Calculated properties

- a-GaZnO (Ga:Zn = 2:1), Ga atom (bonded to 4 O; 2.81 Å from the defect) at an O vacancy holding two H (charge 0; as two H on metals; the missing O was bonded to 2 Ga and 1 Zn; nearest metals Ga at 1.7 Å, Zn at 1.8 Å, Ga at 2.1 Å, Ga at 3.0 Å and Ga at 3.3 Å): LAK on r2SCAN geometries (remark: such values missed their lab check; a learned potential made the glass; the sign means little, as η is near 1) ⁷¹Ga QCC (C_Q) 15.2 MHz
- amorphous In-Ga oxide (In:Ga = 1:2), Ga atom (bonded to 5 O; to 4 O without the defect; 2.47 Å from the defect) at interstitial H (charge -1; as a hydroxyl; nearest metals Ga at 2.5 Å, In at 2.7 Å, Ga at 3.1 Å, In at 3.2 Å and Ga at 3.2 Å): r²SCAN (remark: such values missed their lab check; a learned potential made the glass; the structure isn't a minimum in HSE06; metals trap two of the electrons, and in HSE06 such forms are almost never as stable as charge +1; includes a lasting rearrangement of the glass) ⁷¹Ga QCC (C_Q) 13.8 MHz, quadrupolar asymmetry parameter ηQ 0.72